According to LAK, MgCd3SeTe3 (space group Amm2, no. 38) (remark: doubtful: it includes the strain energy of another functional's geometry) has a ΔEf of -0.74 eV per atom.

At the r2SCAN+rVV10 level, Zr4MnPd3 (space group P4/mmm, no. 123) shows a ΔEf of -0.47 eV per atom.

At the HSE06 level, NaAu3HfTe4 (space group P-43m, no. 215) (remark: doubtful: it includes the strain energy of another functional's geometry) shows a ΔEf of -0.56 eV per atom.

According to rVV10, C6H8As2 (space group P2_1/c, no. 14) has a ΔEf of 0.03 eV per atom.

At the PET-OMat-S (machine-learned potential) level, LiUFe4As4 (space group Cmmm, no. 65) shows a ΔEf of -0.30 eV per atom.

According to WC, CsScSSe (space group R3m, no. 160) (remark: doubtful: it includes the strain energy of another functional's geometry) has a ΔEf of -1.70 eV per atom.

At the r²SCAN level, Pb2MgSnSe2S2 (space group Pm, no. 6) (remark: doubtful: it includes the strain energy of another functional's geometry) shows a ΔEf of -0.77 eV per atom.

At the LDA level, HfZrAg (space group P4/nmm, no. 129) (remark: doubtful: it includes the strain energy of another functional's geometry) shows a ΔEf of -0.12 eV per atom.

At the BEEF-vdW level, Cr5Cu (space group P4/mmm, no. 123) shows a ΔEf of 0.23 eV per atom.

According to MS-PBEl, stannite-type CuMn2InSe4 (space group I-42m, no. 121) (remark: doubtful: it includes the strain energy of another functional's geometry) has a ΔEf of -0.53 eV per atom.

According to r²SCAN, MoMg6 (space group Fm-3m, no. 225) has a ΔEf of 0.27 eV per atom.

According to r2SCAN+D4, Cd3Zn3S2Te4 (space group Pm, no. 6) (remark: doubtful: it includes the strain energy of another functional's geometry) has a ΔEf of -0.60 eV per atom.

According to HSE06, Sc4LiAg3 (space group P4/mmm) has a ΔEf of -0.17 eV per atom.

At the LDA level, NbWRe2Te8 (space group Pmm2, no. 25) (remark: doubtful: it includes the strain energy of another functional's geometry) shows a ΔEf of 0.02 eV per atom.

At the r2SCAN+D4 level, BaBi2O4 (space group R-3m, no. 166) shows a ΔEf of -1.81 eV per atom.

According to r2SCAN+rVV10, Mo4SnSTe9 (space group Cm) has a ΔEf of -0.27 eV per atom.